DFT results

Q: What does HSE06 hybrid DFT give for the fluorine-on-oxygen substitutional defect in InGaZnO₄ (amorphous) (oxygen site, original nearest neighbors: Ga 1.92 Å, Zn 1.94 Å, Zn 1.99 Å, Zn 2.06 Å) (remark: a learned potential made the glass; not checked against measurements; one site in one model)?
A: The Fermi level, counted upwards from the conduction band minimum, at which the ion takes two electrons and parts into a neutral O vacancy and a distant ion (charge +1) is 0.67 eV.